| Crystal | Symmetry | Method | Longitudinal elastic wave velocity [km/s] | Shear sound velocity [km/s] | Debye temperature θD [K] | expt. |
|---|---|---|---|---|---|---|
| lead difluoride | Fm-3m | MS2 | 3.70 | 1.73 | 225 | longitudinal speed of sound = 3.43 km/s (fluorite, polycrystal), transverse speed of sound = 1.72 km/s (fluorite, polycrystal), Debye temperature = 225 K (cubic, single crystal) |